With rev-vdW-DF2, we obtain for breakdown of Mo(PF₃)₆* into Mo(PF₃)₅* and PF₃* on an Mo(110) surface carrying a preadsorbed N layer of 4.6 atoms per nm² (A = 1.75 nm²) (remark: this method puts whole depositions too far uphill; the layer rearranges into a higher form than its reference, and a lower one may exist; an adsorbed state may be short-lived; the search may have missed a lower arrangement of the layer) a reaction energy at infinite separation of the adsorbed species of -2.07 eV. With rev-vdW-DF2//r2SCAN+rVV10, we obtain for the reaction AsH2C(CH3)3(g) + CH3* → AsHC(CH3)3* + CH4(g) (exchange with a surface group; the molecule's H atom bonds to the surface group's C atom, and the rest of the molecule stays on the surface) at a surface Ga atom on otherwise clean 2×2 reconstruction of the GaAs(111)A face (H on an adjacent As, 1.66 nm² surface cell) (remark: not checked against measurements) a ΔE_ads before reaction (negative if bound) of -0.73 eV, a reaction energy ΔE, separated reactants → separated products of -1.01 eV, a ΔE_rxn from the separated reactants to the adsorbed products, prior to desorption of -1.16 eV and an energy needed to release the adsorbed product into the gas phase of 0.15 eV. With HSE06 (relaxed in HSE06), we obtain for the N dopant at the O site of amorphous In-Ga-O with cation ratio In:Ga = 1:5 (at an O site with original Ga–O bond lengths of 1.84, 1.85 and 2.14 Å) (remark: a learned potential made the glass; not checked against measurements, and a related check on crystals missed; the RPA puts such levels lower in energy; one site in one model) a (+/−) level's depth below the conduction band minimum of 0.87 eV. Calculations on the removal of one surface atom as SnBr4(g) on SnO₂(110) (rutile, initially clean) + 7.0 HBr(ads) per nm² (cell area 1.29 nm²) with RPBE//r2SCAN+rVV10 (remark: not checked against measurements; a rebuilt layer, which a real surface needn't reach; an upper bound; sensitive to the slab's thickness) yield a ΔE_removal at the most favorable site found, with any ligands drawn from the surface of -0.68 eV. With RPBE//r2SCAN+rVV10, we obtain for the reaction Al* + F* + H2O(g) → Al(OH)* + HF(g) at the added Al atom (originally bonded to 5 F) on α-AlF3(01-12) with one added AlF3 unit (1.92 nm² cell) (remark: not checked against measurements) a ΔE of ligand uptake of 0.16 eV. Calculations on the Ir(cod)Cp/purge/HCOOH/purge cycle for thermal ALD of Ir on Ir(100) (doses: 10 Pa for 2 s then 100 Pa for 10 s, with 5 s purges, cod: 1,5-cyclooctadiene) with a mean-field microkinetic model on rev-vdW-DF2 (worse than guessing on published processes) (remark: this model missed its lab check; the model has no sink for the precursor's carbon, so any that stays limits growth; no growth of Ir, with solid C favoured; that may be false, as this functional puts deposition too far uphill) yield a net number of Ir atoms deposited per unit area per cycle at 100 °C of 0.00 atoms/nm², a net number of Ir atoms deposited per unit area per cycle at 200 °C of 0.00 atoms/nm² and a net number of Ir atoms deposited per unit area per cycle at 300 °C of 0.00 atoms/nm². With r2SCAN+rVV10, we obtain for the reaction H2O(g) + H* → OH* + H2(g) (exchange with a surface group; the molecule's H atom bonds to the surface group's H atom, and the rest of the molecule stays on the surface) at a surface In atom on otherwise clean (112̄0)-oriented InN surface (surface supercell of 1.40 nm²) (remark: the saddle covers only part of the step) a d(H–H) at the TS (bond formed) of 0.76 angstrom, a TS bond length of the O–H bond that is cleaved of 2.48 angstrom, a TS bond length of the In–H bond that is cleaved of 2.51 angstrom and a lower bound on the imaginary frequency of the transition state of 32 cm^-1. Calculations on the band of the C-H stretch of CH3 bonded to N (the highest in wavenumber of 4 such; 2 modes per cell) at the reacting site after the step Ti(NMe2)4 → Ti(NMe2)3* + NMe2* on clean Ru(0001) surface (simulation cell of 1.0 nm²) with DFT-PBEsol (remark: such values missed their lab check in r2SCAN+rVV10; the product may have lower forms) yield an intensity-weighted band center in the harmonic approximation of 3033 cm^-1. Calculations on a C atom (bonded to 3 H and Si; one of 3 alike) of intact adsorbed SiMe3Cl on amorphous HfO₂ with a surface fluorine density of 6.7 nm⁻² (adsorbate coverage of 0.84 per nm²) with PBEsol ΔSCF on r2SCAN+rVV10 geometries (remark: not checked against measurements; one small patch, and a learned potential made the glass; the surface is metastable, as it has a lower form) yield a ΔE_B(C 1s) relative to C bound to one Si and 3 H in gaseous (CH3)3SiCl of 0.24 eV. Calculations on a 5-atom Au cluster on bare rutile TiO2(110) (lowest form found, unreacted with the surface) with rev-vdW-DF2 (remark: the same calculation in r2SCAN+rVV10 missed its lab check; depends on the slab's thickness) yield an average adatom–adatom binding energy per atom of the cluster, isolated-adatom reference (positive = attractive) of 1.48 eV, an adatom detachment energy (one atom, final state an isolated adatom) of 1.62 eV, an excess energy per atom relative to the bulk metal of 1.13 eV, a binding energy per atom relative to free atoms (positive = bound) of 2.24 eV and a fragmentation energy into adsorbed clusters of 3 and 2 atoms of 1.04 eV. With PBEsol (partly with r2SCAN force constants) + T-matrix and Boltzmann transport, we obtain for a vacancy on Zn's site in zinc-blende ZnSe [F-43m] (charge -2, no free-carrier scattering, 1e20 defects/cm³, 300 K, relaxation-time approximation) (remark: the same calculation in r2SCAN missed its lab check on dopants that give free carriers; the defect's scattering is probably a little low; a lower structure may have been missed; this charge state may not be the stable one) a 50% accumulation frequency of the lattice thermal conductivity of 1.0 THz and a Λ_ph at 50% cumulative κ_ph of 170 nm. With r2SCAN on HSE06 geometries, we obtain for Ir replacing Al in aluminum nitride (AlN) (charge 0, spin 1, about C3v symmetry, nucleus: N with 3 Al at 1.90 Å and 1 Ir at 2.06 Å, 2.06 Å from the atom with the most spin) (remark: in a test radical the isotropic part was over 25% off the all-electron value) an isotropic part of the nitrogen-14 hyperfine tensor of 0.34 MHz and a nitrogen-14 anisotropic hyperfine parameter (A∥ − a)/2 of -0.82 MHz. With DFT-r2SCAN, we obtain for a Zn atom (neighbours O at 1.94, 2.03, 2.08, 2.11 and 2.16 Å; nearest metal Zn at 2.68 Å; 2.79 Å from the defect) at interstitial H (charge +1; as a hydroxyl; nearest metals Zn at 2.2 Å, In at 2.5 Å, In at 2.7 Å, Zn at 2.8 Å and Zn at 2.9 Å) in amorphous In-Zn oxide (In:Zn = 1:2) (remark: not checked against measurements; a learned potential made the glass; without the cell's charged background, about 0.2 eV higher per unit of positive charge; with the core hole its sign may differ) a Zn 1s binding energy shift in the initial-state approximation, relative to the Zn mean in the pristine film of -0.07 eV and a Zn 1s BE shift (initial state only, same atom, defective minus pristine) of -0.27 eV. With r2SCAN+rVV10//rev-vdW-DF2, we obtain for HCOOH* → HCOO* + H* on Rh(111) precovered with 9.9 F/nm² (A = 1.01 nm²) (remark: the same calculation in rev-vdW-DF2 missed its lab check on clean surfaces' barriers; the barrier may be too high, as the path starts above the reactants' lowest state; the slab's lower magnetic state isn't used; the clean surface's value is doubtful) a difference in gas-referenced transition-state energy between the covered and clean surfaces (covered − clean) of 0.29 eV. Calculations on the reaction C3H7* → H* + C3H6(g) (β-hydride elimination; the group's β H atom goes to a surface Ge atom that is two bonds from its site) at the two atoms of one dimer (Ge-C3H7 and Ge-H) on otherwise clean Si(001)-2×1, with its top layer of Ge (2.36 nm² cell) with r2SCAN+rVV10 yield a zero-point-energy contribution to the activation barrier of -0.18 eV. With r2SCAN ΔSCF on r2SCAN+rVV10 geometries, we obtain for an F atom (bonded to B; accepting an H bond from N; one of 3 alike) of intact adsorbed BF3 on TiN(111) with a complete NH monolayer at the would-be N positions (adsorbate coverage of 1.08 per nm²) (remark: its lab check passed, but had no case like this; an idealized termination) an E_B(F 1s) (E_F = 0, calibrated to one experimental line) of 685.76 eV. With ωB97M-V/SMD//B3LYP-D4, we obtain for the second transition state in the aqueous oxidation of the Si-H bond of Si(OH)3-H by H2O2 with NH3 (3 further explicit waters, etchant at 1 mol/L, its parts already together, multistep oxidation; at this point: H-O forms, Si-H breaks, O-O breaks and H transfer) (remark: probably too high, as this functional overestimates saddles with a long O-O bond) a Wiberg bond index (WBI) for the Si-H bond to the departing group of 0.50, an IAO partial charge of the central Si of 1.72 e and a leaving H atom charge (IAO) of -0.20 e. Calculations on P bound to the Al vacancy in cubic trinickel aluminide (Ni₃Al) [Pm3̄m] (Al vacancy creation plus P insertion beside 12 Ni, chemical potentials set by P2 gas and pure aluminum) with r2SCAN+rVV10 on rescaled r2SCAN geometries (remark: not checked against measurements; run without spin, though r2SCAN would give the crystal moments) yield a heat of solution without zero-point correction of -0.67 eV and a solution energy E_sol with r²SCAN ZPE of -0.67 eV. With DD-RSH-CAM, we obtain for W replacing Al in rhombohedral perovskite lanthanum aluminate (remark: a charge may not be stable) a minimum stable charge q_min of -2 e. Calculations on the reaction GeH4(g) + H* → GeH3* + H2(g) (exchange with a surface group; the molecule's Ge atom gives one of its own H atoms to the leaving group, and takes the surface's) at a surface N atom on H/GaN(0001̄) (0.75 ML H coverage, 1.05 nm² surface cell) with transition-state theory on RPBE//r2SCAN+rVV10 (remark: not checked against measurements; a lower path may exist) yield a log10 of the number of barrier crossings per second per free site from the gas at 1 Torr, 700 °C of -7.2, a log10 of the number of barrier crossings per second per free site from the gas at 1 Torr, 900 °C of -4.6 and a log10 of the number of barrier crossings per second per free site from the gas at 1 Torr, 1100 °C of -2.7. With DFT-PBEsol, we obtain for randomly distributed Co_Ti substitutional defects in orthorhombic titanium disilicide (TiSi₂) [Fddd] (36% of Ti sites, equivalent to 11.9 per 100 total lattice sites) a d_min(Co–Co) of 2.88 angstrom, a shortest Co–Ti distance of 2.83 angstrom, a shortest Co–Si distance of 2.26 angstrom, a d_min(Ti–Ti) of 2.97 angstrom, a shortest Ti–Si distance of 2.44 angstrom and a d_min(Si–Si) of 2.36 angstrom. With HISS, we obtain for a missing O atom near the interface of noncrystalline SiO₂ with the β-Ga₂O₃(2̄01) surface (1.7 Å into β-Ga₂O₃ from interface 2, site bonded to 3 Ga) (remark: one site in one model; shallow levels aren't counted; a nearby site is lower; a lower state of another sort isn't counted) a ground-state charge q at the p-type limit (E_F = VBM) of β-Ga₂O₃ of 2 e and a stable defect charge with Fermi energy at the conduction band bottom of β-Ga₂O₃ of 0.00 e. Calculations on H₂F₃⁻-induced Si–O bond scission in Si(CH₃)₂(OH)–OSi(OH)₃ (low-k OSG cluster model) in aqueous solution (3 additional explicit water molecules, 1 M etchant, associative mechanism) with LC-ωPBE-D3(BJ)/SMD//B3LYP-D4 (remark: this method missed its lab check) yield a Gibbs free energy of the reactant complex relative to the separated reactants at 25 °C of 2.0 kJ/mol, a Gibbs free energy of the first transition state (Si-F bond formation and H transfer) relative to the separated reactants at 25 °C of 74.5 kJ/mol, a ΔG of the adduct intermediate with respect to the separate reactants at 25 °C of 70.6 kJ/mol, a Gibbs free energy of TS2 (Si–O bond cleavage) relative to the separated reactants at 25 °C of 74.8 kJ/mol and a relative Gibbs energy of the post-reaction complex (25 °C, separated reactants as zero) of 4.8 kJ/mol. Calculations on the reaction Si-O + NH3 → Si-NH2 + H-O of one molecule with one Si-O bond in densified amorphous SiO2 (at one 1.64 Å bond picked for a low transition state, with the attacked Si bonded to 4 O, and the leaving O to 2 Si at an angle of 122° to the bond) with r2SCAN+rVV10 (remark: this method missed its lab check on reaction energies; the glass is a bond-switching model) yield a reaction Gibbs energy at 25 °C and 1 bar partial pressure of each gas of 0.49 eV, a reaction Gibbs energy at 400 °C and 1 bar partial pressure of each gas of 1.10 eV and a reaction Gibbs energy at 900 °C and 1 bar partial pressure of each gas of 1.86 eV.